When Hf2RhGa3 (P63/mmc) is calculated with r²SCAN, the incompressibility is 144 GPa.
When IrLaSb₂ (No. 65) is calculated with r2SCAN+rVV10, the incompressibility is 96 GPa.
We ran r2SCAN+rVV10 on Ga₃PTe₃ (No. 8) and found that its incompressibility is 47 GPa.
When V3Cu2 (I4/mmm) is calculated with r²SCAN, the incompressibility is 154 GPa.
We ran r²SCAN on Mg6Zn7 (R-3m) and found that its incompressibility is 63 GPa.
We ran r²SCAN on ErFe2Ge2 (I4/mmm) and found that its incompressibility is 116 GPa.
We ran r²SCAN on AgTeO3 (P21/m) and found that its incompressibility is 82 GPa.
We ran r2SCAN+rVV10 on AlTe₄V₂ (No. 227) and found that its incompressibility is 62 GPa.